Calculations on MnIr4CuGa2 (space group P4/mmm, tetragonal) with PBEsol (remark: not the ground state) yield a density of states within about 0.2 eV of the Fermi level of 0.671 states/eV per atom, a spin polarisation near the Fermi level of 50.40 %, a largest spin moment on one atom of 3.062 μB and an orbital moment of the most magnetic element of 0.128 μB.